oxygen vacancy (V_O) close to the interface between amorphous HfO₂ and amorphous InGa₃Zn₂O₈, 0.1 Å into the amorphous HfO2 from interface 2 by TASK (remark: one site in one model; shallow levels aren't counted; the defect moves or rebonds away from this site; a lower structure may be missing) → most stable charge state over the full E_F range of the a-InGa₃Zn₂O₈ bandgap 2 e
W on Ga's site with added H near the interface of amorphous Al2O3 on amorphous InGa3Zn2O8, 0.6 Å into the amorphous InGa3Zn2O8 from interface 1 by HISS (remark: one site in one model; shallow levels aren't counted; the passivant doesn't stay bonded at the defect; includes a wider rearrangement of the stack) → most stable charge state over the full E_F range of the a-InGa₃Zn₂O₈ bandgap 4 e